compound	symmetry	method	result
ThCe3O8	Pm-3m	r²SCAN	B/G ratio 2.41; longitudinal wave speed cL 6.16 km/s; transverse sound velocity 3.18 km/s; vm 3.57 km/s; Debye temp. 443 K; theoretical minimum κL 1.2 W/(m·K)
EuCrH5	Pnma	r²SCAN	avg. Bader charge (Eu) 1.56 e; avg. Bader charge (Cr) 1.18 e; avg. Bader charge (H) -0.55 e
Sc2Nb3Si4	P21/c	r²SCAN	EFG tensor eigenvalue Vzz for Sc -1.24 ×10²¹ V/m²; Sc quadrupolar asymmetry parameter ηQ 0.74; Sc quadrupolar coupling constant CQ (absolute value) 6.62 MHz; highest ν_NQR(Sc) 1.33 MHz
SnAlCa	Pnma	r²SCAN	Al quadrupolar coupling constant CQ (absolute value) 3.17 MHz; highest ν_NQR(Al) 0.936 MHz; EFG tensor eigenvalue Vzz for Sn 10.1 ×10²¹ V/m²; Sn quadrupolar asymmetry parameter ηQ 0.55